First-principles data

reaction TiCpCl3* + Si* → TiCpCl2* + SiCl* on Si-terminated C54-TiSi2(111)
functional: rev-vdW-DF2
remark: this method puts whole depositions too far uphill; the surface itself rearranges
reaction energy (each species adsorbed separately): -0.34 eV

O vacancy with added NH near the interface of amorphous SiO₂ on amorphous InGaZnO₄, 6.4 Å into the amorphous InGaZnO4 from interface 1
functional: HISS
remark: one site in one model; a nearby site is lower; a lower state of another sort isn't counted; a lower structure may be missing; the passivant doesn't stay bonded at the defect; includes a wider rearrangement of the stack; an unsure charge correction; not checked against measurements
passivation reaction energy (negative if exothermic) exchanging atoms with N2 molecules and H2 molecules (Fermi level at mid-gap of amorphous InGaZnO4): -0.31 eV
passivation reaction energy (negative if exothermic) from NH3, releasing H2 (Fermi level at mid-gap of amorphous InGaZnO4): 0.92 eV

gas-phase dissociation EtOH → CH2CH2OH + H, parent molecule: ethanol
functional: r2SCAN-D4//ωB97X-D3(BJ)
remark: not checked against measurements
bond dissociation energy at 0 K: 4.09 eV

β-Si₃N₄, nitrogen-site vacancy (V_N), on the N site with 3 Si neighbours at a mean 1.73 Å, net spin 1 μB at charge +2 and 0 μB at charge +1
functional: HSE06
remark: one charge is never the lowest (negative U); from an extrapolated curve; such barriers missed their lab check, and real ones can be far lower
Marcus capture barrier (hole capture at charge +1): 0.33 eV

Ta (Im-3m), F trapped at a vacancy, F next to 5 Ta, including the vacancy's formation, F taken from F2 gas
functional: PBEsol on rescaled r2SCAN geometries
remark: not checked against measurements
solution energy (without zero-point energy): -0.20 eV
solution energy (with zero-point energy from r2SCAN): -0.19 eV

breakup of the free negative ion WF₄(OH)⁻ into WF₃(OH) and F⁻ fragments
functional: ωB97M-V//ωB97X-D3(BJ)
remark: not checked against measurements; a ground state's spin is unsure
dissociation energy at 0 K: 3.38 eV

two-atom system of uncharged Ne and Br in free space, lowest electronic state found, spin-unrestricted
functional: scalar-relativistic r2SCAN
net number of unpaired spins (1 Å apart): 1
net number of unpaired spins (1.1 Å apart): 1
net number of unpaired spins (1.2 Å apart): 1
net number of unpaired spins (1.3 Å apart): 1
net number of unpaired spins (1.4 Å apart): 1
net number of unpaired spins (1.5 Å apart): 1

diamond cubic Si, zinc substitutional neighboring a zinc substitutional (Zn_Si–Zn_Si), charge 0, spin 1, about D3d symmetry, nucleus: Si with 3 Si at 2.34 to 2.36 Å and 1 Zn at 2.38 Å, with the most spin, mean of 6 alike
functional: DD-PBE0 on HSE06 geometries
remark: the ground state is unsure; probably depends on the cell's size; the isotropic part lacks core polarization
isotropic ²⁹Si hyperfine coupling a: -13.8 MHz
axial ²⁹Si hyperfine coupling b (A∥ = a + 2b): -6.86 MHz

amorphous In-Ga-Zn-O (In:Ga:Zn = 1:3:2), O atom (neighbours Ga at 1.85 Å (which has 5 O), Zn at 1.92 Å (4 O), Zn at 1.94 Å (4 O)), defect-free, quenched sample 3, 1 eV broadening, energy scale calibrated to ZnO's measured peak
functional: r2SCAN with half a core hole
remark: such values missed their lab check; a learned potential made the glass
onset of the O K-edge absorption (where the cross-section reaches 0.25 Mb): 532.19 eV
centroid of the O K-edge absorption (over 528 to 548 eV): 539.02 eV
peak energy of the O K-edge absorption (1st of 3 peaks): 535.3 eV
peak energy of the O K-edge absorption (2nd of 3 peaks): 542.5 eV
peak energy of the O K-edge absorption (3rd of 3 peaks): 545.0 eV

clean (0001) surface of ruthenium, reaction HfCp(NMe2)3 → C11H22HfN3* + H* (by C-H scission; HfCp(NMe2)3 = (cyclopentadienyl)tris(dimethylamido)hafnium) at a full inhibitor layer of (dimethylamino)trimethylsilane (bound by SiMe3(NMe2) → SiC5H14N* + ½ H2; 1.9 per nm²), 1.57 nm² cell
functional: r2SCAN+rVV10
remark: an unconfirmed saddle; the inhibitors move aside, over an unknown barrier
reacting C-H distance at the transition state: 1.59 Å
reacting H-Ru distance at the transition state: 1.63 Å
reacting C-Ru distance at the transition state: 2.34 Å

aluminum (111) surface, bare before adsorption, with 7.3 × 10¹⁴ I atoms/cm² adsorbed, reaction HI(g) → I(surface) + 1/2 H2(g), 0.83 nm² cell
functional: RPBE//r2SCAN+rVV10
remark: r2SCAN+rVV10 missed its lab check; a rebuilt layer, which a real surface needn't reach
mean reaction energy (from zero up to this coverage): -0.92 eV

O vacancy decorated with 2 H atoms near the amorphous Al₂O₃/amorphous InGaZnO₄ interface, 0.6 Å into the amorphous Al2O3 from interface 1
functional: HSE06
remark: one site in one model; a lower structure may be missing; not checked against measurements
binding energy (positive if bound) relative to 2 free H atoms (charge +2 before and after): 4.43 eV